Calculated properties

monoclinic scandium indium aluminum nitride Sc2In2AlN5 in C2/m, (1 0 0) slab, 18.3 Å slab | r2SCAN | surface energy σ: 2.78 J/m2
tetragonal titanium niobium nitride TiNbN2 in I41/amd | PBEsol | enthalpy of formation: -1.59 eV per atom
monoclinic aluminum indium gallium nitride Al2InGaN4 in Pm | PET-MAD-S 1.6 (machine-learned potential) | modulus of rigidity (Hill average): 102.3 GPa | E_Hill: 259.2 GPa | excess enthalpy over a mechanical mixture of Pm In3GaN4 and Pm Al3GaN4: 35.68 meV/atom | νH: 0.267 | Vickers hardness (empirical model): 15.44 GPa | polycrystalline P-wave velocity: 7.890 km s⁻¹
GeSb2Te4 in R3m, sheet, 1 layer | LDA (remark: doubtful) | ionisation energy: 4.79 eV